DFT results

With r2SCAN with semicore states, we obtain for an O atom (bonded to 3 In at 2.05 to 2.17 Å) in a-InZnO (In:Zn = 5:1) (defect-free, quenched sample 2) (remark: such values missed their lab check; a learned potential made the glass) a quadrupole coupling C_Q of ¹⁷O of 5.25 MHz.
With LAK on r2SCAN geometries, we obtain for an O atom (bonded to 2 In and 1 Ga at 1.88 to 2.22 Å) in non-crystalline In–Ga–Zn oxide with [In]:[Ga]:[Zn] = 4:2:3 (defect-free, quenched sample 5) (remark: such values missed their lab check; a learned potential made the glass) a quadrupole coupling C_Q of ¹⁷O of 4.78 MHz.
Calculations on an O atom (bonded to 3 In and 1 Zn; 3.36 Å from the defect) at an O vacancy (charge 0; the missing O was bonded to 2 In, 1 Ga and 1 Zn; nearest metals In at 1.6 Å, In at 2.0 Å, Zn at 2.5 Å, Ga at 2.8 Å and Zn at 3.6 Å) in non-crystalline In–Ga–Zn oxide with [In]:[Ga]:[Zn] = 5:1:3 with LAK on r2SCAN geometries (remark: such values missed their lab check; a learned potential made the glass) yield a quadrupole coupling C_Q of ¹⁷O of 1.19 MHz.
With LAK on r2SCAN geometries, we obtain for an O atom (bonded to 2 Ga and 1 Zn; 2.84 Å from the defect) at an O vacancy holding two H (charge 0; as two H on metals; the missing O was bonded to 3 Ga; nearest metals Ga at 1.6 Å, Ga at 2.0 Å, Ga at 2.1 Å, Ga at 3.5 Å and Ga at 3.5 Å) in a-GaZnO (Ga:Zn = 5:1) (remark: such values missed their lab check; a learned potential made the glass) a quadrupole coupling C_Q of ¹⁷O of 3.76 MHz.